DFT results

Formula	Space group	Theory	Remark	Ratio of the largest to the smallest principal lattice thermal conductivity at 300 K in r2SCAN with van der Waals interactions	κ_lat along the lowest-conductivity axis (T = 300 K, r2SCAN+rVV10) [W/(m K)]	BTE-calculated mean phonon thermal conductivity κph at 300 K using the r²SCAN functional [W/(m K)]
Ag2HgSnTe4	I-42m, #121	Boltzmann equation in r²SCAN+rVV10	without scattering by electrons	1.03	0.70	0.71